DFT results

Neutral antisite Ti on the Al sublattice in TiAlO3 [R3c] (40-atom cell, from the pure elements) was studied in DFT-PBEsol, where its formation energy E$_{f}$ equals -0.80 eV.
The point defect Ti$_{\mathrm{Zr}}^{0}$ in TiZrN [No. 31] (24-atom supercell) was studied in DFT (r2SCAN), where its density of states N(E) averaged over approximately E$_{F}$ ± 0.4 eV equals 0.492 states/eV per atom.
Within DFT-PBEsol, the point defect V$_{\mathrm{N}}^{0}$ (site 1 of 8) in GeSi$_{5}$N$_{8}$ [No. 6] (28-atom supercell) is found to have a net magnetic moment of the simulation cell (spin only) of 1 μB and a maximum local spin moment of 0.064 μB.
Within DFT-PBE, a slab model of the (10$\bar{1}$1) surface of In (~12 Å thick) (remark: doubtful: the k-mesh, or the interpolation on it, may be too coarse) is found to have a density of states N(E) averaged over approximately E$_{F}$ ± 0.2 eV of 0.623 states/eV per atom.